DFT results

| Formula | System | Theory | Remark | ΔE_FS of a substitutional solute, bulk NiSi site to NiSi fracture surface (negative if bound) [eV] |
|---|---|---|---|---|
| Si-site B substitution at the coincidence interface joining Pnma NiSi(010) to Ta-terminated WC-type TaN(0001) | A = 1.42 nm² per solute, coincidence lattice of 5:19 surface meshes, azimuthal rotation 7.4°, TaN strained by 3.5% and -3% | r2SCAN | not checked against measurements; an idealized interface, with no sites tried inside the TaN; the host has moments that may be an artifact; the conductor would break within itself first | -0.76 |